| Crystal | Functional | Remark | Thermochemical threshold energy at 0 K [eV] |
|---|---|---|---|
| the gas-phase dissociative ionization e⁻ + Zr(NMe2)2 → Zr(NMe2)⁺ (rearranged) + NMe2 + 2 e⁻ | ωB97M-V//ωB97X-D3(BJ) | not checked against measurements; a ground state's spin is unsure; spin-contaminated | 9.49 |
| the gas-phase dissociative ionization e⁻ + TaMe4 → TaMe3 + CH3⁺ + 2 e⁻ | B2GP-PLYP-D3(BJ)//ωB97X-D3(BJ) | not checked against measurements; a structure keeps a stray imaginary mode; a ground state's spin is unsure | 12.82 |
| gas-phase dissociative ionization e⁻ + SiH3(nPr) → SiH3⁺ + nPr + 2 e⁻ | B2GP-PLYP-D3(BJ)//ωB97X-D3(BJ) | not checked against measurements | 11.54 |
| gas-phase dissociative ionization e⁻ + SiEtCl3 → SiEtCl2 + Cl⁺ + 2 e⁻ | ωB97M-V//ωB97X-D3(BJ) | not checked against measurements | 17.87 |